First-principles data

Calculations on the ordered Mg$_2$Si$_{0.5}$Ge$_{0.5}$ (11$\bar{2}$0) surface in R$\bar{3}$m, no. 166 (9.0 Å film) with GGA-PBEsol yield a γ$_{surf}$ of 0.85 J/m². Calculations on the B20 MnSi (001) surface in P2$_1$3, no. 198 (8.9 Å film) with GGA-PBE (remark: doubtful: it includes the strain energy of another functional's geometry) yield a γ$_{surf}$ of 2.07 J/m². With GGA-PBE, we obtain for the B2 NiAl (110) surface in Pm$\bar{3}$m, no. 221 (8.0 Å film) (remark: doubtful: it includes the strain energy of another functional's geometry) a γ$_{surf}$ of 1.48 J/m². Calculations on the Hf$_2$ZrCN$_2$ (010) surface in Imm2, no. 44 (6.9 Å film) with WC (remark: doubtful: it includes the strain energy of another functional's geometry) yield a γ$_{surf}$ of 1.85 J/m². With MACE-MPA-0 (machine-learned potential), we obtain for the inverse Heusler Cr$_2$CoAl (110) surface (4.0 Å film) a γ$_{surf}$ of 1.97 J/m². With GGA-PBE, we obtain for the CsCl-type TiRu (110) surface (6.5 Å film) a γ$_{surf}$ of 2.59 J/m². With PBE+D3(BJ), we obtain for the (11-20) surface of GaAlN2 in R-3m (8.8 Å film) (remark: doubtful: it includes the strain energy of another functional's geometry) a γ$_{surf}$ of 2.96 J/m². With GGA-PBEsol, we obtain for the Ti$_5$NbN$_6$ (100) surface in C2/m, no. 12 (9.0 Å film) a γ$_{surf}$ of 2.83 J/m². Calculations on the (010) surface of WMo in Cmmm (6.7 Å film) with EAM (force field) yield a γ$_{surf}$ of 2.36 J/m². With EAM (force field), we obtain for the (110) surface of PtAgCu2 in Pmm2 (4.4 Å film) (remark: doubtful) a γ$_{surf}$ of 1.56 J/m². Calculations on the Cs$_2$PtC$_2$ (11$\bar{2}$0) surface in P$\bar{3}$m1, no. 164 (5.8 Å film) with PET-OMat-S (machine-learned potential) yield a γ$_{surf}$ of 0.14 J/m². Calculations on the ordered Ge$_{0.5}$Si$_{0.5}$O$_2$ (110) surface in C222$_1$, no. 20 (10.0 Å film) with PW91 (remark: doubtful: it includes the strain energy of another functional's geometry) yield a γ$_{surf}$ of 1.00 J/m². With PET-MAD-S 1.6 (machine-learned potential), we obtain for the Ca$_2$WN$_2$ (010) surface in C2/m, no. 12 (10.3 Å film) a γ$_{surf}$ of 0.95 J/m². Calculations on the tetragonal InTe (100) surface (8.6 Å film) with GGA-PBE yield a γ$_{surf}$ of 0.10 J/m². Calculations on the Cu$_3$Zn (110) surface in Pmmm, no. 47 (8.4 Å film) with MACE-MPA-0 (machine-learned potential) yield a γ$_{surf}$ of 1.05 J/m². Calculations on the delafossite CuInO$_2$ (10$\bar{1}$0) surface in R$\bar{3}$m, no. 166 (5.8 Å film) with PBE+D3(BJ) (remark: doubtful: it includes the strain energy of another functional's geometry) yield a γ$_{surf}$ of 1.45 J/m². With GGA-PBEsol, we obtain for the RhCo (11$\bar{2}$0) surface in P$\bar{6}$m2, no. 187 (9.2 Å film) a γ$_{surf}$ of 2.73 J/m². Calculations on the (101) surface of PtCuAl4 in P4/mmm (10.1 Å film) with GGA-PBE yield a γ$_{surf}$ of 1.21 J/m². Calculations on the (11-20) surface of MnFeCo in P3m1 (3.6 Å film) with MEAM (force field) yield a γ$_{surf}$ of 2.00 J/m². Calculations on the (110) surface of monoclinic CoGe in C2/m (3.6 Å film) with RPBE (remark: doubtful: it includes the strain energy of another functional's geometry) yield a γ$_{surf}$ of 1.34 J/m². Calculations on the (110) surface of AuPt in P4/mmm (7.9 Å film) with EAM (force field) yield a γ$_{surf}$ of 0.84 J/m². Calculations on the NiCu$_2$ (010) surface in Immm, no. 71 (3.6 Å film) with GGA-PBEsol (remark: doubtful: it includes the strain energy of another functional's geometry) yield a γ$_{surf}$ of 2.40 J/m². With GGA-PBEsol, we obtain for the ZrSiC$_2$ (10$\bar{1}$0) surface in P6$_3$mc, no. 186 (8.5 Å film) a γ$_{surf}$ of 1.29 J/m². With GGA-PBE, we obtain for the ScGe (010) surface in Cmcm, no. 63 (10.0 Å film) (remark: doubtful: it includes the strain energy of another functional's geometry) a γ$_{surf}$ of 0.99 J/m².